First-principles data

DD-PBE0 on HSE06 geometries gives Pd substituting for In (Pd$_{In}$) in bixbyite In$_{2}$O$_{3}$ (Ia$\bar{3}$, No. 206) (charge 0, spin 1/2, on the In site with 6 O at a mean 2.18 Å, about Ci symmetry, nucleus: In with 6 O at 2.14 to 2.24 Å, 3.35 Å from the atom with the most spin, mean of 2 alike, the higher in axial coupling's size of 2 such) (remark: rough, as it's sensitive to the k-mesh; the isotropic part lacks core polarization) a Fermi contact hyperfine parameter a of ¹¹⁵In of -31.5 MHz and a b(¹¹⁵In) (A∥ = a + 2b) of 1.04 MHz.